Computed values

compound & case & theory & remark & log10 of the relative uptake rate on Mo(110) versus SiO$_{2}$ at 250 °C & log10 of the relative uptake rate on Mo(110) versus SiO$_{2}$ at 400 °C \\
\hline
bare Mo(110) as against amorphous SiO$_{2}$ with 4.1 × 10¹⁴ OH/cm² & initial uptake of MoCl5 after the inhibitor butyl(dimethylamino)dimethylsilane (100 Pa; a full layer wherever it stays), 10 Pa precursor partial pressure & transition-state theory on r2SCAN+rVV10 (no better than guessing on published processes) & this method missed its lab check on sticking probabilities; first steps on ideal surfaces, not a film's selectivity; one patch of a glass that a learned potential made; the slab has a lower form; this approach missed its lab check on selectivity; uptake on Mo(110) is rough; uptake on SiO2 is rough & 9.7 & 8.6 \\